Calculated properties

Crystal; System; Method; Remark; Result
N in place of one Ti atom 1.1 Å below the Si/Ti-terminated Ti5Si3(0001) surface; N relaxes off the site; rev-vdW-DF2; "not fully relaxed; a whole plane shifted sideways, so it may depend on the slab's size"; "N z-coordinate relative to the top atoms of the clean slab (positive towards vacuum) 0.63 Å; off-centre displacement of the nitrogen atom 2.17 Å; d_min(N–Si) 1.83 Å; d_min(N–Ti) 1.90 Å; QTAIM charge of N -1.65 e; maximum host-atom displacement 1.03 Å"
atomic N on the ferromagnetic Co(0001) surface; N at its most stable site, 2.1 atoms/nm²; rev-vdW-DF2; -; "N z-coordinate relative to the top atoms of the clean slab (positive towards vacuum) 1.01 Å; d_min(N–Co) 1.76 Å; QTAIM charge of N -0.80 e; change in the slab's magnetic moment -2.0 μB"
Rh(100) with one Rh atom 1.8 Å below the surface replaced by N; off-site relaxation of N; rev-vdW-DF2; -; "N z-coordinate relative to the top atoms of the clean slab (positive towards vacuum) 0.41 Å; off-centre displacement of the nitrogen atom 2.23 Å; d_min(N–Rh) 1.97 Å; QTAIM charge of N -0.77 e; maximum host-atom displacement 0.05 Å"
N in place of one Nb atom 4.1 Å below the Si-terminated NbSi2(10-12) surface; N relaxes off the site; rev-vdW-DF2; -; "N z-coordinate relative to the top atoms of the clean slab (positive towards vacuum) -2.97 Å; off-centre displacement of the nitrogen atom 1.48 Å; d_min(N–Si) 1.76 Å; QTAIM charge of N -1.94 e; maximum host-atom displacement 0.27 Å"